First-principles data

transition-state theory on ωB97M-V//r²SCAN+rVV10 gives the ligand transfer F* + BCl3 → Cl* + BFCl2, which hands Cl to the added Zn atom (originally bonded to 5 F) on ZnF₂(110) with a single extra ZnF₂ formula unit (1.65 nm² supercell) (remark: r2SCAN+rVV10 missed its lab check on barriers; the products lie above the transition state) a common logarithm of the elementary-step rate constant in s⁻¹ at 150 °C, referenced to the adsorbed state of 11.4, a common logarithm of the elementary-step rate constant in s⁻¹ at 250 °C, referenced to the adsorbed state of 11.8 and a common logarithm of the elementary-step rate constant in s⁻¹ at 350 °C, referenced to the adsorbed state of 12.0.